HSE06-D3(BJ)//r2SCAN+rVV10 predicts that the etch step (*NH)(*O)SiF2 + HF(g) + H2O(g) → (*O)SiF3···*NH2 + H2O(g) (HF adding across the Si-N back bond, with H2O as the proton's relay; once the site has reacted with 1 HF) on amorphous Si<sub>2</sub>N<sub>2</sub>O surface with 1.7 NH<sub>2</sub>/nm², 3.4 OH/nm² and 3.4 NH/nm² (Si center with initial d(Si–F) = 1.58, 1.60 Å, d(Si–O) = 1.62 Å and d(Si–N) = 1.68 Å, cell area 1.18 nm²) (remark: its edge-sharing tetrahedra may be unusually reactive; one patch of a glass that a learned potential made; one site of one small amorphous model; other bonds change too; the surface is metastable, as it has a lower form) has a calculated gap of the thin slab with its surface states (after the step, with any gaseous product gone) of 5.29 eV, a highest occupied level of the slab (after the step, with any gaseous product gone, relative to vacuum) of -6.75 eV and a lowest unoccupied level of the slab (after the step, with any gaseous product gone, relative to vacuum) of -1.47 eV.
HISS gives a Tc-for-Ga substitution in wurtzite GaN [P6<sub>3</sub>mc] (μ<sub>tot</sub>(q = +2) = 2 μB, μ<sub>tot</sub>(q = +1) = 1 μB) (remark: from an extrapolated curve; such barriers missed their lab check, and real ones can be far lower) a classical capture barrier from the configuration-coordinate curves (electron capture at charge +2) of 1.43 eV.
r2SCAN gives two H sitting in one O vacancy of amorphous In-Zn oxide having In:Zn = 5:1 (E<sub>F</sub> = CBM, chemical-potential references ½O<sub>2</sub>, ½H<sub>2</sub>) (remark: a learned potential made the glass; not checked against measurements) a standard deviation over sites of the formation energy (charge +2) of 0.37 eV and a standard deviation over sites of the formation energy (charge 0) of 0.46 eV.
r2SCAN with half a core hole predicts that an O atom (neighbours In at 2.07 Å (which has 6 O), In at 2.10 Å (5 O), In at 2.18 Å (5 O)) in a-InGaZnO<sub>4</sub> (cooling rate 3 K/ps) (defect-free quenched configuration #2, spectral broadening 1 eV, measured ZnO peak used as the energy calibration standard) (remark: not checked against measurements; a learned potential made the glass) has a peak cross-section of the O K-edge absorption (1st of 3 peaks) of 1.07 Mb, a peak cross-section of the O K-edge absorption (2nd of 3 peaks) of 0.96 Mb and a peak cross-section of the O K-edge absorption (3rd of 3 peaks) of 0.92 Mb.
DD-r2SCAN predicts that a vacancy of O next to a vacancy of Si in ZrSiO4 [I41/amd] (in its lowest form at each charge) (remark: not checked against measurements) has a transition level above valence band (-2/-3) of 6.44 eV, a pressure coefficient of the transition level's height above the valence band (-2/-3) of 16 meV/GPa and a pressure coefficient of the transition level's depth below the conduction band (-2/-3) of 11 meV/GPa.
RPBE ΔSCF on r2SCAN+rVV10 geometries predicts that a C atom (bonded to H, 2 C and Co, and to Ti of the surface; C-C 1.43 Å, C-Co 2.16 Å, C-surface Ti 2.33 Å) of intact adsorbed CoCp2 on pristine C54 TiSi<sub>2</sub>(001) (surface coverage 0.64 nm⁻²) (remark: its lab check passed, but had no case like this; the thin slab distorts; the surface is metastable, as it has a lower form; partly dissociated, with a bond stretched by over 18%) has a core-level C 1s binding energy (from the Fermi level, calibrated to one measured line) of 284.59 eV.
r2SCAN gives an O atom (bonded to 4 In; 3.16 Å from the defect) at an O vacancy (charge 0; the missing O was bonded to 3 In and 1 Ga; nearest metals Ga at 1.6 Å, In at 1.8 Å, In at 2.4 Å, In at 2.7 Å and In at 3.4 Å) in amorphous indium gallium zinc oxide with an atomic ratio of In:Ga:Zn = 3:1:1 (remark: not checked against measurements; a learned potential made the glass; with the core hole its sign may differ) an initial-state O 1s binding-energy shift (relative to its element's mean in the defect-free film) of -0.07 eV and an initial-state O 1s binding-energy shift (relative to the same atom without the defect) of -0.04 eV.
ωB97M-V//ωB97X-D3(BJ) gives the gas-phase dissociative ionization e⁻ + GaMe(NMe3) → GaMe + NMe3⁺ + 2 e⁻ (remark: not checked against measurements) a thermochemical threshold energy at 0 K of 8.17 eV.
r2SCAN gives an O atom (bonded to 2 Ga and 1 Zn at 1.87 to 2.08 Å) (the higher in coupling of 2 such) in amorphous GaZnO_x (Ga/Zn = 2/1) (defect-free, melt-quenched sample 1) (remark: such values missed their lab check; a learned potential made the glass) a quadrupole coupling C_Q of ¹⁷O of 5.51 MHz and a field-gradient asymmetry η of 0.48.
r2SCAN + Landauer transport predicts that the C40 VSi2(0001) / 4 atomic planes of hcp Ru(0001) / C40 VSi2(0001) junction (stacking listed from the bottom, 1:3:1 coincidence supercell, up to 2.2% strain, close-packed rows aligned) (remark: this method missed its lab check on sharp joins of pure metals; an idealized interface) has a specific resistance of 4.65 fΩ m², a mean electron reflection probability of 63.9 % and a Landauer conductance per area of 0.1375 ×10¹⁵ S/m².
r2SCAN on r2SCAN+rVV10 geometries gives a Sn atom (in C2H6NSn; bonded to N, and to 3 O of the surface) of the adsorbed product of the step O-H* + (O)2Sn(NMe2)2* → (O)3Sn(NMe2)* + HNMe2 (earlier: Sn(NMe2)4 binds at O-H and loses NMe2 as HNMe2, then the grafted group loses NMe2 as HNMe2 to another O-H) on a-SiO<sub>2</sub> with OH coverage of 4.1 nm⁻² (surface coverage 0.69 nm⁻²) (remark: one small patch, and a learned potential made the glass; the surface is metastable, as it has a lower form; the product may have lower forms) a Bader charge of Sn (ground state) of 2.35 e, a Bader charge of Sn (with the core hole, counting its charge) of 2.60 e and an adsorbate's gain of Bader electrons with the core hole (which overstates the charge transfer) of 0.44.
r2SCAN gives an O atom in an interstitial site of the asymmetric 70° (10 -6 -4 1)/(8 -6 -2 -9) GB in hcp Ru (MLFF-screened site, rank 85 out of 137 counting from the most stable, areal solute concentration 0.99 atoms/nm²) (remark: not checked against measurements) a segregation energy from its most stable site in bulk Ru (negative if bound) of -0.86 eV.